DFT results

When a substitutional tin impurity at the silicon site paired with a sodium interstitial (Sn_Si–Na_i) in quartz (silica) in P3_221 (charge 0, spin 1/2, about C1 symmetry, nucleus: O with 1 Si at 1.60 Å, 1 Sn at 2.05 Å and 1 Na at 2.42 Å, 2.05 Å from the atom with the most spin) is calculated with r2SCAN on HSE06 geometries (remark: in a test radical the isotropic part was over 25% off the all-electron value), the a_iso(¹⁷O) is -101 MHz and the ¹⁷O anisotropic hfi parameter (A∥ − a)/2 is -27.8 MHz.

We ran DD-PBE0 on HSE06 geometries on a substitutional titanium impurity at the magnesium site paired with a hydrogen interstitial (Ti_Mg–H_i) in MgO (magnesium oxide) (charge 0, spin 1/2, about Cs symmetry, nucleus: O with 5 Mg at 2.11 to 2.12 Å and 1 Ti at 2.18 Å, 2.18 Å from the atom with the most spin) and found that its a_iso(¹⁷O) is 1.48 MHz, its ¹⁷O anisotropic hfi parameter (A∥ − a)/2 is -2.36 MHz, its ¹⁷O nuclear quadrupole coupling e²Qq/h is -0.65 MHz and its local spin population from Voronoi analysis is 0.019 electrons.